Simulation summary

| Crystal | Symmetry | Theory | Remark | ΔE_mix vs. Cmmm Au₃Cu₅ and Cmmm Ag₃Cu₅ [meV atom⁻¹] |
|---|---|---|---|---|
| orthorhombic Ag₂AuCu₅ | Cmmm | EAM (force field) | doubtful: it relaxed to a cell whose proportions differ from the given one's by over 8% | 4.466 |